Relaxed structures from a DFT study of the Au vacancy at the 1/2⟨110⟩ 60° dislocation in Au (Fm-3m)

They can include metastable forms and reference structures, such as a clean host or a free molecule. Learned potentials proposed many of the starting structures, and made any amorphous part.

The defect in the dipole's cell (Au629), relaxed in PBEsol with the first 429 atoms held:
629
Lattice="43.9403 0 -0.7218 1.2405 28.2963 0.7132 0 0 8.6613" pbc="T T T"
Au 20.598 1.246 -0.286
Au 27.482 3.318 -0.309
Au 32.586 3.256 -0.284
Au 22.343 3.484 -0.265
Au 42.462 10.467 -0.264
Au 44.093 12.923 -0.321
Au 37.706 3.279 -0.156
Au 29.203 5.614 -0.243
Au 34.266 5.583 -0.192
Au 24.117 5.735 -0.234
Au 30.933 7.942 -0.177
Au 25.957 8.037 -0.189
Au 40.888 8.031 -0.162
Au 41.219 1.049 -0.068
Au 39.33 5.637 -0.109
Au 35.922 7.942 -0.146
Au 42.842 3.41 -0.025
Au 21.354 15.452 0.074
Au 19.93 20.302 0.224
Au 3.418 10.666 0.269
Au 1.867 8.208 0.388
Au 1.799 15.387 0.369
Au 20.11 27.293 0.397
Au 0.494 5.775 0.713
Au 44.384 24.811 0.692
Au 2.457 1.239 0.805
Au 4.097 3.591 0.917
Au 23.183 1.144 1.118
Au 7.662 1.351 1.085
Au 30.035 3.273 1.136
Au 18.012 1.334 1.193
Au 12.848 1.4 1.218
Au 35.143 3.259 1.212
Au 24.919 3.391 1.15
Au 19.751 3.582 1.217
Au 31.735 5.588 1.218
Au 26.666 5.664 1.198
Au 21.545 5.822 1.233
Au 5.761 5.899 1.224
Au 43.357 8.107 1.224
Au 40.011 10.398 1.245
Au 41.647 12.837 1.196
Au 43.294 15.285 1.17
Au 38.634 0.983 1.28
Au 9.334 3.659 1.262
Au 14.542 3.7 1.284
Au 36.798 5.597 1.295
Au 16.305 5.97 1.303
Au 33.429 7.931 1.283
Au 28.44 7.978 1.257
Au 38.409 7.977 1.301
Au 23.492 8.119 1.263
Au 18.646 8.322 1.307
Au 25.274 10.454 1.323
Au 43.805 1.14 1.448
Au 40.27 3.332 1.357
Au 41.872 5.698 1.374
Au 11.007 5.981 1.366
Au 9.122 8.33 1.445
Au 13.89 8.419 1.369
Au 20.42 10.669 1.357
Au 15.572 10.831 1.417
Au 22.11 13.006 1.426
Au 10.721 10.801 1.496
Au 12.356 13.234 1.533
Au 17.24 13.196 1.471
Au 18.917 15.545 1.533
Au 4.005 22.616 1.545
Au 2.067 27.171 1.468
Au 5.866 10.718 1.619
Au 7.485 13.149 1.627
Au 9.132 15.587 1.625
Au 14.023 15.634 1.564
Au 20.619 17.889 1.6
Au 10.79 18.008 1.618
Au 15.715 18.008 1.606
Au 7.477 20.34 1.625
Au 12.456 20.394 1.639
Au 9.081 22.722 1.625
Au 5.604 24.982 1.56
Au 7.237 27.334 1.633
Au 4.296 8.295 1.67
Au 4.246 15.476 1.737
Au 5.88 17.917 1.686
Au 2.531 20.204 1.712
Au 17.445 20.357 1.665
Au 14.144 22.739 1.703
Au 19.211 22.674 1.725
Au 10.732 25.063 1.705
Au 0.971 10.565 1.813
Au 2.598 13.026 1.765
Au 0.98 17.745 1.847
Au 20.953 24.951 1.775
Au 15.841 25.058 1.786
Au 22.688 27.201 1.808
Au 12.407 27.382 1.825
Au 17.54 27.356 1.858
Au 43.414 27.073 2.108
Au 1.488 3.501 2.22
Au 3.093 5.848 2.314
Au 5.052 1.319 2.366
Au 20.598 1.246 2.601
Au 10.262 1.38 2.627
Au 27.482 3.318 2.578
Au 32.586 3.256 2.603
Au 22.343 3.484 2.622
Au 6.723 3.623 2.591
Au 29.203 5.614 2.644
Au 42.462 10.467 2.623
Au 44.093 12.923 2.566
Au 44.024 20.101 2.555
Au 15.429 1.388 2.66
Au 37.706 3.279 2.731
Au 11.938 3.695 2.737
Au 17.148 3.66 2.698
Au 34.266 5.583 2.695
Au 24.117 5.735 2.653
Au 18.942 5.908 2.709
Au 30.933 7.942 2.711
Au 35.922 7.942 2.741
Au 25.957 8.037 2.698
Au 40.888 8.031 2.725
Au 21.054 8.219 2.725
Au 41.219 1.049 2.819
Au 39.33 5.637 2.779
Au 8.383 5.939 2.796
Au 13.651 5.997 2.784
Au 11.514 8.386 2.846
Au 16.263 8.397 2.781
Au 22.843 10.556 2.78
Au 17.998 10.77 2.828
Au 42.842 3.41 2.863
Au 13.146 10.839 2.897
Au 19.678 13.114 2.891
Au 14.798 13.238 2.943
Au 1.439 22.538 2.922
Au 3.031 24.902 2.941
Au 6.713 8.3 2.967
Au 8.297 10.752 2.992
Au 9.92 13.196 3.019
Au 21.354 15.452 2.961
Au 11.576 15.624 3.033
Au 16.472 15.608 2.99
Au 18.173 17.963 3.049
Au 6.548 22.679 3.028
Au 4.653 27.264 2.984
Au 5.044 13.1 3.134
Au 6.69 15.538 3.118
Au 8.333 17.971 3.086
Au 13.252 18.023 3.052
Au 4.998 20.283 3.091
Au 19.93 20.302 3.111
Au 9.963 20.378 3.069
Au 14.952 20.387 3.098
Au 11.613 22.74 3.112
Au 8.168 25.039 3.072
Au 3.418 10.666 3.156
Au 3.428 17.845 3.199
Au 16.676 22.719 3.165
Au 18.393 25.019 3.232
Au 13.289 25.069 3.204
Au 9.827 27.364 3.191
Au 1.867 8.208 3.275
Au 1.799 15.387 3.256
Au 20.11 27.293 3.284
Au 14.975 27.384 3.3
Au 0.494 5.775 3.6
Au 44.384 24.811 3.579
Au 2.457 1.239 3.692
Au 4.097 3.591 3.804
Au 23.183 1.144 4.005
Au 7.662 1.351 3.972
Au 30.035 3.273 4.023
Au 24.919 3.391 4.037
Au 18.012 1.334 4.08
Au 12.848 1.4 4.105
Au 35.143 3.259 4.099
Au 19.751 3.582 4.104
Au 9.334 3.659 4.149
Au 31.735 5.588 4.105
Au 26.666 5.664 4.085
Au 21.545 5.822 4.12
Au 5.761 5.899 4.111
Au 28.44 7.978 4.144
Au 43.357 8.107 4.111
Au 40.011 10.398 4.132
Au 41.647 12.837 4.083
Au 43.294 15.285 4.057
Au 38.634 0.983 4.167
Au 40.27 3.332 4.244
Au 14.542 3.7 4.171
Au 36.798 5.597 4.182
Au 16.305 5.97 4.191
Au 33.429 7.931 4.17
Au 38.409 7.977 4.188
Au 23.492 8.119 4.15
Au 18.646 8.322 4.194
Au 25.274 10.454 4.21
Au 20.42 10.669 4.245
Au 43.805 1.14 4.335
Au 41.872 5.698 4.261
Au 11.007 5.981 4.253
Au 9.122 8.33 4.332
Au 13.89 8.419 4.257
Au 15.572 10.831 4.304
Au 22.11 13.006 4.313
Au 10.721 10.801 4.383
Au 12.356 13.234 4.42
Au 17.24 13.196 4.358
Au 18.917 15.545 4.42
Au 4.005 22.616 4.433
Au 5.604 24.982 4.447
Au 2.067 27.171 4.355
Au 5.866 10.718 4.506
Au 7.485 13.149 4.514
Au 9.132 15.587 4.512
Au 14.023 15.634 4.451
Au 20.619 17.889 4.487
Au 10.79 18.008 4.505
Au 15.715 18.008 4.493
Au 7.477 20.34 4.512
Au 12.456 20.394 4.526
Au 9.081 22.722 4.512
Au 7.237 27.334 4.52
Au 4.296 8.295 4.557
Au 4.246 15.476 4.624
Au 5.88 17.917 4.573
Au 2.531 20.204 4.599
Au 17.445 20.357 4.552
Au 14.144 22.739 4.59
Au 19.211 22.674 4.612
Au 10.732 25.063 4.592
Au 0.971 10.565 4.7
Au 2.598 13.026 4.652
Au 0.98 17.745 4.734
Au 20.953 24.951 4.662
Au 15.841 25.058 4.673
Au 22.688 27.201 4.695
Au 12.407 27.382 4.712
Au 17.54 27.356 4.746
Au 43.414 27.073 4.996
Au 1.488 3.501 5.107
Au 3.093 5.848 5.201
Au 5.052 1.319 5.253
Au 44.024 20.101 5.442
Au 20.598 1.246 5.488
Au 10.262 1.38 5.514
Au 15.429 1.388 5.547
Au 27.482 3.318 5.465
Au 32.586 3.256 5.49
Au 22.343 3.484 5.51
Au 6.723 3.623 5.478
Au 29.203 5.614 5.531
Au 24.117 5.735 5.54
Au 42.462 10.467 5.51
Au 44.093 12.923 5.453
Au 37.706 3.279 5.618
Au 11.938 3.695 5.624
Au 17.148 3.66 5.586
Au 34.266 5.583 5.582
Au 18.942 5.908 5.596
Au 30.933 7.942 5.598
Au 35.922 7.942 5.628
Au 25.957 8.037 5.586
Au 40.888 8.031 5.612
Au 21.054 8.219 5.612
Au 41.219 1.049 5.706
Au 39.33 5.637 5.666
Au 8.383 5.94 5.683
Au 13.651 5.997 5.671
Au 11.514 8.386 5.733
Au 16.263 8.397 5.668
Au 22.843 10.556 5.667
Au 17.998 10.77 5.715
Au 42.842 3.41 5.75
Au 13.145 10.839 5.784
Au 19.678 13.114 5.778
Au 14.798 13.238 5.83
Au 21.354 15.452 5.848
Au 1.439 22.538 5.809
Au 3.031 24.902 5.828
Au 6.713 8.3 5.855
Au 8.297 10.752 5.879
Au 9.92 13.196 5.906
Au 11.576 15.624 5.92
Au 16.472 15.608 5.877
Au 13.252 18.023 5.939
Au 18.173 17.963 5.936
Au 6.548 22.679 5.916
Au 4.653 27.264 5.871
Au 3.418 10.666 6.043
Au 5.044 13.1 6.021
Au 6.69 15.538 6.005
Au 8.333 17.971 5.973
Au 4.998 20.283 5.978
Au 19.93 20.302 5.998
Au 9.963 20.378 5.956
Au 14.952 20.387 5.985
Au 11.613 22.74 5.999
Au 8.168 25.039 5.959
Au 1.799 15.387 6.143
Au 3.428 17.845 6.086
Au 16.676 22.719 6.052
Au 18.393 25.019 6.119
Au 13.289 25.069 6.091
Au 9.827 27.364 6.078
Au 1.867 8.208 6.162
Au 20.11 27.293 6.171
Au 14.975 27.384 6.187
Au 0.494 5.775 6.487
Au 44.384 24.811 6.466
Au 2.457 1.239 6.579
Au 4.097 3.591 6.692
Au 23.183 1.144 6.893
Au 7.662 1.351 6.859
Au 30.035 3.273 6.91
Au 24.919 3.391 6.925
Au 43.294 15.285 6.944
Au 18.012 1.334 6.968
Au 12.848 1.4 6.992
Au 35.143 3.259 6.987
Au 19.751 3.582 6.991
Au 9.334 3.659 7.037
Au 31.735 5.588 6.992
Au 26.666 5.664 6.973
Au 21.545 5.822 7.007
Au 5.761 5.899 6.998
Au 28.44 7.978 7.031
Au 23.492 8.119 7.038
Au 43.357 8.107 6.999
Au 40.011 10.398 7.019
Au 41.647 12.837 6.971
Au 38.634 0.983 7.053
Au 40.27 3.332 7.131
Au 14.542 3.7 7.058
Au 36.798 5.597 7.069
Au 41.872 5.698 7.149
Au 11.007 5.981 7.14
Au 16.305 5.97 7.078
Au 33.429 7.931 7.057
Au 38.409 7.977 7.075
Au 18.646 8.322 7.081
Au 13.89 8.419 7.144
Au 25.274 10.454 7.098
Au 20.42 10.669 7.131
Au 43.805 1.14 7.223
Au 9.122 8.33 7.219
Au 15.572 10.831 7.191
Au 22.11 13.006 7.2
Au 17.24 13.196 7.245
Au 2.067 27.171 7.242
Au 10.721 10.801 7.27
Au 12.356 13.234 7.307
Au 18.917 15.545 7.307
Au 14.023 15.634 7.338
Au 4.005 22.616 7.32
Au 5.604 24.982 7.334
Au 4.296 8.295 7.444
Au 5.866 10.718 7.393
Au 7.485 13.149 7.402
Au 9.132 15.587 7.399
Au 20.619 17.889 7.374
Au 10.79 18.008 7.392
Au 15.715 18.008 7.38
Au 7.477 20.34 7.399
Au 12.456 20.394 7.413
Au 17.445 20.357 7.439
Au 9.081 22.722 7.399
Au 7.237 27.334 7.407
Au 2.598 13.026 7.539
Au 4.246 15.476 7.511
Au 5.88 17.917 7.461
Au 2.531 20.204 7.486
Au 14.144 22.739 7.477
Au 19.211 22.674 7.499
Au 20.953 24.951 7.549
Au 10.732 25.063 7.479
Au 0.971 10.565 7.586
Au 0.98 17.745 7.621
Au 15.841 25.058 7.56
Au 22.688 27.201 7.582
Au 12.407 27.382 7.599
Au 17.54 27.356 7.633
Au 43.414 27.073 7.883
Au 1.488 3.502 7.994
Au 5.052 1.319 8.14
Au 3.093 5.848 8.088
Au 44.024 20.101 8.33
Au 10.262 1.38 8.401
Au 15.429 1.388 8.434
Au 6.723 3.623 8.365
Au 11.938 3.695 8.511
Au 17.148 3.66 8.472
Au 18.942 5.908 8.483
Au 21.054 8.219 8.499
Au 8.383 5.939 8.569
Au 13.651 5.997 8.558
Au 11.514 8.386 8.62
Au 16.263 8.397 8.555
Au 22.843 10.556 8.554
Au 17.998 10.77 8.602
Au 6.713 8.3 8.741
Au 13.146 10.839 8.671
Au 19.678 13.114 8.665
Au 14.798 13.238 8.717
Au 1.439 22.538 8.695
Au 3.031 24.902 8.715
Au 8.297 10.752 8.766
Au 9.92 13.196 8.793
Au 11.576 15.624 8.807
Au 16.472 15.608 8.764
Au 13.252 18.023 8.826
Au 18.173 17.963 8.823
Au 9.963 20.378 8.843
Au 6.548 22.679 8.802
Au 8.168 25.039 8.846
Au 4.653 27.264 8.757
Au 5.044 13.1 8.908
Au 6.69 15.538 8.892
Au 8.333 17.971 8.86
Au 4.998 20.283 8.865
Au 14.952 20.387 8.872
Au 11.613 22.74 8.886
Au 16.676 22.719 8.939
Au 3.428 17.845 8.973
Au 18.393 25.019 9.006
Au 13.289 25.069 8.977
Au 9.827 27.364 8.965
Au 14.975 27.384 9.074
Au 30.896 0.939 -0.378
Au 25.766 1.045 -0.359
Au 36.041 0.953 -0.278
Au 37.557 10.351 -0.157
Au 39.201 12.782 -0.185
Au 40.846 15.218 -0.198
Au 42.468 17.649 -0.216
Au 32.637 10.311 -0.127
Au 27.72 10.38 -0.125
Au 29.423 12.742 -0.064
Au 34.315 12.713 -0.105
Au 35.969 15.138 -0.088
Au 37.585 17.574 -0.057
Au 24.542 12.899 -0.036
Au 31.099 15.128 -0.017
Au 26.22 15.241 0.037
Au 32.737 17.558 0.009
Au 34.269 19.956 0.032
Au 39.152 20.022 -0.026
Au 27.915 17.592 0.098
Au 23.06 17.795 0.145
Au 29.751 19.947 0.091
Au 32.205 22.233 0.112
Au 37.473 22.38 0.129
Au 24.876 20.129 0.194
Au 26.923 22.431 0.213
Au 33.909 24.608 0.19
Au 28.722 24.668 0.225
Au 21.758 22.603 0.271
Au 39.139 24.694 0.321
Au 23.528 24.859 0.303
Au 30.446 26.927 0.264
Au 35.597 26.932 0.291
Au 25.275 27.097 0.325
Au 40.814 26.996 0.545
Au 42.771 22.467 0.585
Au 33.462 0.937 1.094
Au 28.336 0.972 1.066
Au 30.176 10.33 1.317
Au 35.099 10.317 1.306
Au 36.758 12.74 1.305
Au 38.405 15.174 1.307
Au 40.016 17.604 1.321
Au 41.583 20.023 1.274
Au 31.867 12.709 1.36
Au 26.978 12.802 1.393
Au 33.534 15.103 1.395
Au 35.153 17.542 1.429
Au 28.655 15.153 1.456
Au 23.787 15.347 1.5
Au 30.329 17.513 1.505
Au 32.02 19.883 1.544
Au 36.73 19.992 1.48
Au 25.488 17.685 1.57
Au 27.297 20.024 1.606
Au 29.557 22.341 1.611
Au 34.842 22.325 1.56
Au 31.324 24.601 1.638
Au 22.414 20.222 1.659
Au 40.099 22.416 1.686
Au 24.324 22.515 1.691
Au 36.52 24.653 1.657
Au 26.118 24.757 1.708
Au 33.016 26.914 1.705
Au 27.864 26.997 1.732
Au 38.198 26.963 1.827
Au 41.767 24.724 1.99
Au 30.897 0.937 2.509
Au 25.765 1.045 2.528
Au 36.041 0.953 2.61
Au 37.556 10.349 2.73
Au 39.201 12.781 2.702
Au 40.846 15.217 2.689
Au 42.468 17.65 2.67
Au 32.636 10.31 2.759
Au 27.719 10.378 2.762
Au 29.42 12.732 2.823
Au 34.316 12.699 2.781
Au 35.967 15.136 2.798
Au 37.576 17.577 2.83
Au 24.542 12.897 2.852
Au 31.092 15.099 2.875
Au 26.219 15.237 2.925
Au 32.746 17.475 2.922
Au 39.156 20.022 2.86
Au 27.908 17.579 2.989
Au 23.061 17.794 3.033
Au 29.664 19.933 3.027
Au 34.373 19.929 2.975
Au 32.195 22.302 3.031
Au 37.469 22.373 3.017
Au 24.87 20.127 3.088
Au 26.92 22.423 3.101
Au 33.915 24.611 3.073
Au 28.725 24.658 3.111
Au 21.757 22.602 3.159
Au 39.135 24.691 3.208
Au 23.527 24.858 3.189
Au 30.442 26.929 3.155
Au 35.599 26.933 3.178
Au 25.274 27.096 3.211
Au 40.813 26.995 3.432
Au 42.771 22.466 3.472
Au 33.461 0.936 3.981
Au 28.336 0.972 3.954
Au 30.175 10.328 4.206
Au 35.099 10.316 4.197
Au 36.758 12.739 4.192
Au 38.404 15.174 4.192
Au 40.015 17.604 4.205
Au 41.582 20.023 4.164
Au 31.867 12.7 4.252
Au 26.978 12.802 4.281
Au 33.536 15.089 4.284
Au 28.656 15.151 4.347
Au 35.158 17.531 4.334
Au 23.788 15.347 4.389
Au 30.327 17.512 4.41
Au 36.741 19.99 4.393
Au 25.491 17.688 4.461
Au 32.019 19.881 4.457
Au 27.308 20.029 4.514
Au 22.413 20.222 4.549
Au 29.552 22.343 4.509
Au 34.84 22.325 4.452
Au 31.326 24.59 4.538
Au 36.517 24.652 4.546
Au 40.099 22.416 4.571
Au 24.325 22.517 4.578
Au 26.119 24.758 4.592
Au 33.014 26.911 4.591
Au 27.863 26.998 4.617
Au 38.197 26.963 4.714
Au 41.768 24.723 4.876
Au 30.897 0.939 5.396
Au 25.766 1.045 5.415
Au 36.04 0.952 5.496
Au 32.637 10.309 5.649
Au 37.557 10.35 5.618
Au 27.72 10.379 5.649
Au 39.201 12.781 5.588
Au 40.846 15.217 5.575
Au 42.467 17.649 5.556
Au 29.422 12.739 5.712
Au 34.315 12.707 5.673
Au 24.543 12.899 5.739
Au 35.969 15.133 5.688
Au 37.585 17.572 5.72
Au 31.098 15.116 5.766
Au 26.222 15.243 5.813
Au 32.74 17.526 5.831
Au 39.156 20.023 5.754
Au 27.919 17.596 5.881
Au 23.06 17.795 5.921
Au 34.286 19.953 5.916
Au 37.474 22.378 5.905
Au 29.77 19.96 5.966
Au 24.879 20.131 5.974
Au 32.201 22.213 5.954
Au 26.923 22.434 5.991
Au 21.758 22.602 6.045
Au 33.903 24.605 5.956
Au 28.722 24.67 5.999
Au 30.448 26.925 6.041
Au 39.139 24.693 6.095
Au 23.528 24.859 6.076
Au 35.595 26.932 6.065
Au 25.274 27.097 6.098
Au 40.813 26.996 6.319
Au 42.771 22.465 6.358
Au 28.337 0.972 6.839
Au 33.461 0.937 6.868
Au 30.176 10.332 7.092
Au 35.099 10.319 7.083
Au 31.868 12.712 7.139
Au 36.759 12.739 7.08
Au 38.406 15.173 7.081
Au 40.019 17.603 7.094
Au 41.584 20.023 7.051
Au 26.977 12.801 7.168
Au 33.533 15.118 7.174
Au 28.656 15.158 7.232
Au 35.159 17.545 7.213
Au 23.788 15.348 7.275
Au 30.347 17.56 7.289
Au 25.491 17.69 7.345
Au 36.722 19.998 7.271
Au 34.832 22.347 7.339
Au 27.321 20.033 7.387
Au 22.414 20.223 7.434
Au 29.574 22.364 7.394
Au 31.345 24.589 7.416
Au 36.52 24.655 7.432
Au 40.102 22.417 7.46
Au 24.323 22.519 7.465
Au 26.118 24.761 7.482
Au 33.017 26.913 7.479
Au 27.863 27.001 7.505
Au 38.198 26.964 7.601
Au 41.768 24.724 7.763
